DFT results

Pd5Ag5Au2 (C2/m, #12); r2SCAN meta-GGA; real part of the dielectric function at 633 nm -6.8; imaginary part of the dielectric function at 633 nm 17
Pd3Au4Al4 (Immm); r2SCAN meta-GGA; real part of the dielectric function at 633 nm -2.5; imaginary part of the dielectric function at 633 nm 18